DFT results

CaZnGe (P63/mmc)
functional: HSE12
theoretical band gap Eg: 0.00 eV

AsSeCl (P3m1), sheet, 1 layer
functional: DFT-LDA
remark: doubtful
EA: 4.29 eV